Computed values

* N diffusion into the Ni/Si-terminated NiSi(111) surface, axes b < a < c, the most weakly bound atom of an adsorbed layer of 5.2 N atoms/nm² (4 per cell), with the others left on the surface, from its most stable site on the surface to that up to 2.15 Å deep: r2SCAN+rVV10 on rescaled rev-vdW-DF2 geometries (remark: not checked against measurements; the layer reconstructs the surface, and other reconstructions may be lower) overall energy barrier without zero-point correction 2.27 eV
* otherwise hydrogen-covered silicon (001)-(2×1) surface with SB steps in the rebonded configuration, reaction SiH4(g) → SiH3* + H* (dissociative adsorption) at two neighbouring rebonded atoms at a step's foot (bare Si and bare Si), 4.73 nm² cell: r2SCAN+rVV10 (remark: this method missed its lab check on barriers) surface reaction barrier from the adsorbed reactant, E_act 0.12 eV, saddle-point energy relative to the separated reactants -0.09 eV, activation energy of the reverse reaction 2.40 eV, maximum uphill energy along the reaction pathway, from any state to any later one 0.12 eV
* a-Si3N4 with an areal density of 4.3 per nm² for NH2 and 4.3 per nm² for NH, MoO2Cl2 adsorbed on a full inhibitor layer of butyltrihydroxysilane (bound by Si(nBu)(OH)3 + NH2* → SiC4H11O3* + NH3; 3.4 per nm²), 1.16 nm² cell: rev-vdW-DF2//r2SCAN+rVV10 (remark: not checked against measurements; one patch of a glass that a learned potential made; the slab has a lower form) molecular adsorption energy (negative if bound) -0.32 eV
* an isolated pair of neutral F and Re atoms, lowest electronic state found, the interaction energy over the bare nuclei's repulsion: scalar-relativistic r2SCAN (remark: not checked against measurements; lacks spin-orbit coupling, which matters here) Coulomb screening factor for atoms 0.8 Å apart 0.0136, Coulomb screening factor for atoms 0.9 Å apart 0.00886, Coulomb screening factor for atoms 1 Å apart 0.00572, Coulomb screening factor for atoms 1.1 Å apart 0.00357, Coulomb screening factor for atoms 1.2 Å apart 0.00209, Coulomb screening factor for atoms 1.3 Å apart 0.00109
* the aqueous oxidation of the Si-H bond of Si(SiH3)3-H (a cluster model of silicon) by peracetic acid, 3 further explicit waters, etchant at 1 mol/L, one-step oxidation: ωB97M-V/SMD//B3LYP-D4 (remark: this method missed its lab check; probably too high, as this functional overestimates saddles with a long O-O bond) Gibbs free energy of activation relative to the separated reactants at 25 °C (Si–O and H–O forming, Si–H and O–O breaking, 2 H transferred) 144.4 kJ/mol
* substitutional Y on the Al site at the 180° domain wall lying in the (10-10) plane of wurtzite AlN, the zigzag inversion boundary IDB*, charge 0, one defect per 93 Å² of wall: r2SCAN+rVV10 (remark: not checked against measurements) defect–domain-wall binding energy (positive = attractive) 0.060 eV, absolute value of the defect energy difference between the two domains 0.000 eV
* gas-phase reaction InMe2(nBu) → InHMe2 + C4H8, C4H8: 1-butene: transition-state theory on ωB97M(2)//PBE0-D3(BJ) (remark: not checked against measurements) log10(k∞/s⁻¹) at 200 °C -3.7, log10(k∞/s⁻¹) at 300 °C -0.8, log10(k∞/s⁻¹) at 400 °C 1.2
* a-InGaZnO4 (low density, 4.75 g/cc), Ga atom (bonded to 4 O; 2.46 Å from the defect) at interstitial H (charge -1; as a hydroxyl; nearest metals Ga at 2.5 Å, Zn at 2.7 Å, In at 2.8 Å, In at 3.1 Å and In at 3.1 Å): HSE06 on r2SCAN geometries (remark: such values missed their lab check; a learned potential made the glass; metals trap two of the electrons, and in HSE06 such forms are almost never as stable as charge +1; includes a lasting rearrangement of the glass) ⁷¹Ga C_Q -20.3 MHz
* gaseous Ni(dmap)2, dmap: 1-dimethylamino-2-propoxide: PBE0-D3(BJ) (remark: a ground state's spin is unsure) magnitude of the electric dipole moment, μ 0.37 D, HOMO eigenvalue -5.26 eV, theoretical energy gap between the HOMO and LUMO 5.01 eV, zero-point vibrational energy (ZPVE) 911.9 kJ/mol, molar entropy in the standard state at 298 K 545 J/(mol K)
* adlayer of atomic H on Si-terminated PtSi(011) (axes b < a < c), 1.58 nm² cell: RPBE//rev-vdW-DF2 (remark: not checked against measurements; the surface itself rearranges) adsorbate formation energy averaged over the layer, 15.2 nm⁻², with the chemical potential set by H2(g) 0.03 eV, adsorbate formation energy averaged over the layer, 17.7 nm⁻², with the chemical potential set by H2(g) 0.11 eV, adsorbate formation energy averaged over the layer, 20.3 nm⁻², with the chemical potential set by H2(g) 0.19 eV, adsorbate formation energy averaged over the layer, 23.4 nm⁻², with the chemical potential set by H2(g) 0.29 eV
* an isolated pair of neutral S and Rh atoms, lowest electronic state found, the interaction energy over the bare nuclei's repulsion: scalar-relativistic r2SCAN (remark: not checked against measurements) Coulomb screening factor for atoms 2 Å apart -0.000748
* theta-aluminum(III) oxide, N–vacancy complex (N(O)–v(Al)), in its lowest form at each charge: hybrid DFT (HSE06) (remark: not checked against measurements) relaxation volume for q = +1, E_F at the VBM 1.6 Å³, relaxation volume of the defect with charge +1, electron chemical potential at the CBM 8.9 Å³
* gaseous P(CF3)3, name: tris(trifluoromethyl)phosphine: ωB97M-V//ωB97X-D3(BJ) ionisation energy (vertical) 11.56 eV
* α-cristobalite SiO2(101) with 4.9 single silanols per nm², reaction O-H* + B(OEt)3 → O-B(OEt)2* + EtOH (first ligand exchange), 1.63 nm² cell: ωB97M-V//r2SCAN+rVV10 (remark: not checked against measurements) energy of adsorption before reaction, with negative values for bound states -1.10 eV, E(separated products) − E(separated reactants) -0.37 eV, reaction energy for the lowest-energy site found, between separated reactants and separated products -0.53 eV, energy of reaction from isolated reactants to adsorbed products, before any product desorbs -1.00 eV, desorption energy of the volatile product 0.63 eV
* vacancy-compensated Ga-doped HfO2 (monoclinic, P21/c) with 18.8% Ga on cation sites and 4.69% vacancies on O sites, stress-free, one quasi-random Hf26Ga6O61 cell: HSE06 on r2SCAN+rVV10 geometries (remark: not checked against measurements) HOMO energy relative to the polar Pca2_1 phase, anion-aligned 0.01 eV, CBO with respect to the polar Pca21 phase, aligned at the anions 0.16 eV
* magnesium- and tantalum-codoped wurtzite AlN, with 4.17% and 2.08% of cation sites occupied, respectively, stress-free, one quasi-random Al45Mg2TaN48 cell, uniform polarization reversal through the layered hexagonal structure: DFT (r2SCAN) (remark: the same calculation in r2SCAN+rVV10 missed its lab check; real films switch at far lower fields) E_c,int from the path's maximum slope, forward direction 28.1 MV/cm, intrinsic coercive field from max. dE/dP along the path, backward switching 28.6 MV/cm
* O vacancy holding one H in amorphous In-Ga oxide (In:Ga = 1:1), mean over sites: DD-PBE0 (remark: a learned potential made the glass; not checked against measurements; some of its traps are shallow in r2SCAN, and may ionise in a larger cell) (+/-) CTL below the CBM -0.34 eV, E_C − ε(+1/-1) after any downhill hop in each charge state -0.46 eV
* amorphous indium gallium zinc oxide with an atomic ratio of In:Ga:Zn = 1:3:2, O atom (bonded to 3 Ga at 1.83 to 2.11 Å), defect-free, quenched sample 3: DFT (r2SCAN) (remark: such values missed their lab check; a learned potential made the glass) ¹⁷O quadrupole coupling constant (C_Q) 3.75 MHz, quadrupolar asymmetry parameter η_Q 0.87
* fluorite AuAl2(110) with one adsorbed N atom per cell, 153 Å² surface cell: PBEsol + Boltzmann transport (remark: the same calculation in r2SCAN missed its lab check on pure metals; the bare face reconstructs in this cell; includes a change of the whole surface's reconstruction) diffuse scattering fraction 1 - p (0 for specular scattering) 0.654, Δρ·d per surface, thick-film limit, averaged over current directions 11.50 μΩ cm nm, surface-scattering contribution to the resistivity–thickness product per surface, thick-film limit, current along [1-10] 11.85 μΩ cm nm, surface-scattering contribution to the resistivity–thickness product per surface, thick-film limit, current along [001] 11.15 μΩ cm nm, non-specular (diffuse) scattering cross section per defect 56.0 Å², increase in ρt over the clean surface, normalized to 1 defect per nm² 9.85 μΩ cm nm
* amorphous In-Ga-Zn oxide (In:Ga:Zn = 3:2:1), In atom (bonded to 6 O; 3.53 Å from the defect) at an O vacancy (charge +2; the missing O was bonded to 2 In, 1 Ga and 1 Zn; nearest metals Zn at 2.5 Å, In at 2.8 Å, Ga at 2.8 Å, In at 3.3 Å and In at 3.5 Å): HSE06 on r2SCAN geometries (remark: such values missed their lab check, which had only other elements; a learned potential made the glass; includes a lasting rearrangement of the glass) ¹¹⁵In NQCC (C_Q) 210 MHz
* MnP-type RhSi(011) slab in which one Rh atom 3.3 Å below the Si-terminated surface is replaced by Zn, axes b < a < c: rev-vdW-DF2 height of Zn relative to the top atomic plane of the clean surface -3.18 Å, shift of Zn from its lattice site 0.15 Å, closest zinc–silicon contact distance 2.50 Å, closest zinc–rhodium contact distance 2.74 Å, Bader charge of the zinc atom 0.29 e, maximum displacement of the host atoms 0.25 Å
* L12 ScGa3: PBEsol + Boltzmann transport with electron-phonon scattering (remark: the same calculation in r2SCAN missed its lab check) phonon-limited electrical resistivity at 295 K 11.8 uOhm cm, phonon-limited electron mean free path at 295 K, calculated as ρλ divided by the phonon-limited resistivity 7.65 nm
* bare Ru(0001), reaction Hf(NMe2)4 → C8H23HfN4* + H* (by C-H scission; Hf(NMe2)4 = tetrakis(dimethylamido)hafnium) at a full inhibitor layer of benzenethiol (bound by PhSH → C6H5* + S* + ½ H2; 1.9 per nm²), less one molecule per cell,, 1.57 nm² cell, gas at 10 Pa: transition-state theory on optB88-vdW//r2SCAN+rVV10 (remark: not checked against measurements; assumes that the H is carried off; with estimated vibrations) log10 of the net rate per site in s⁻¹ at 150 °C, ignoring competing reactions 4.1, log10 of the net rate per site in s⁻¹ at 250 °C, ignoring competing reactions 3.1, log10 of the net rate per site in s⁻¹ at 350 °C, ignoring competing reactions 1.6
* clean 2×1-reconstructed Si(001) surface with one P atom at the nearest like surface site to which the reaction site is not bonded, reaction Si2H6(g) → Si2H5* + H* (dissociative adsorption) at the two atoms of one dimer (bare Si and bare Si), 2.36 nm² cell: transition-state theory on rev-vdW-DF2//r2SCAN+rVV10 (remark: r2SCAN+rVV10 missed its lab check on barriers) log rate (base 10, s⁻¹ per free site) with the gas at 1 Torr as the initial state, at 400 °C 3.1, log rate (base 10, s⁻¹ per free site) with the gas at 1 Torr as the initial state, at 600 °C 2.7, log rate (base 10, s⁻¹ per free site) with the gas at 1 Torr as the initial state, at 800 °C 2.5, log rate (base 10, s⁻¹ per free site) with the gas at 1 Torr as the initial state, at 1000 °C 2.3, log10 of the surface reaction rate constant in s⁻¹, starting from the adsorbed state, at 400 °C 9.4, log10 of the surface reaction rate constant in s⁻¹, starting from the adsorbed state, at 600 °C 9.9
* splitting of surface-bound MoO2(NH3)Cl2 into surface-bound MoO2(NH3)Cl and one chlorine adatom on the (001) face of beta-Mo2N terminated by molybdenum and nitrogen: r2SCAN+rVV10//rev-vdW-DF2 (remark: this method puts whole depositions too far uphill) energy of reaction with all species adsorbed separately 0.32 eV
* gas-phase reaction MoOF4 + C6H5OH → MoO(OC6H5)F3 + HF, second reactant: a molecular model of a phenolic hydroxyl; surface modeled: an oxidised carbon mask, or a resist: ωB97M-V//ωB97X-D3(BJ) (remark: not checked against measurements) heat of reaction ΔH at 298 K 6.5 kJ/mol, Δ_rG(100 °C, 1 bar) 12.7 kJ/mol, Δ_rG(200 °C, 1 bar) 15.4 kJ/mol, Δ_rG(300 °C, 1 bar) 18.0 kJ/mol, Δ_rG(400 °C, 1 bar) 20.7 kJ/mol
* P42/nmc-phase Hf0.5Zr0.5O2 with 3.12% Y and 3.12% Sc cation substitution, compensated by vacancies on 1.56% of the O sites, stress-free, one quasi-random Hf15Zr15YScO63 cell: DFT (r2SCAN) (remark: the same calculation in r2SCAN+rVV10 missed its lab check; the tetragonal cell has distorted in this method) relative energy (polar Pca2_1 phase = 0) 25.8 meV per formula unit
* wurtzite aluminium nitride, B–O complex (B(Al)–O(N)), charge -1: DFT (r2SCAN) (remark: such values missed their lab check, which had only other elements) ΔE_B(Al 2p) relative to the perfect crystal (initial state, mean of 3 atoms 2.6 Å from the defect centre) -0.08 eV, average initial-state Al 2p core-level shift (CLS, binding-energy scale) from pristine bulk for 2 atoms in the shell 3.5 Å from the defect center, lower in value of the shell's 2 environments -0.92 eV, average initial-state Al 2p core-level shift (CLS, binding-energy scale) from pristine bulk for 2 atoms in the shell 3.5 Å from the defect center, higher in value of the shell's 2 environments -0.48 eV, Al 2p binding energy shift relative to defect-free bulk in the initial-state approximation (single atom 4.8 Å from the defect centre) -0.60 eV, Al 2p binding energy shift relative to defect-free bulk in the initial-state approximation (single atom 6.0 Å from the defect centre) -0.62 eV
* Ti(HI)NI* formation from Ti(NH)I2* on N/Ti-terminated TiN(100): RPBE//rev-vdW-DF2 (remark: this method puts whole depositions too far uphill) energy of reaction with all species adsorbed separately 2.44 eV
* interstitial Ga impurity in carbon-doped silicon oxide (SiCOH) with 2 CH3 per 3 Si, Fermi level at mid-gap: PBEsol on r2SCAN geometries (remark: not checked against measurements; the glass is a bond-switching model) minimum-energy charge state q 1 e
* layered hexagonal phase of AlN containing magnesium at 25% and molybdenum at 8.33% of the cation sites, constrained to stay flat, stress-free, one quasi-random Al32Mg12Mo4N48 cell: DFT (LDA) (remark: not checked against measurements) a-axis lattice parameter 3.365 Å, cell parameter c 4.179 Å
* gas-phase dissociative ionization e⁻ + Te(tBu)F → TeF⁺ + tBu + 2 e⁻: r2SCAN-D4//ωB97X-D3(BJ) (remark: not checked against measurements) 0 K thermochemical limit for the reaction 10.99 eV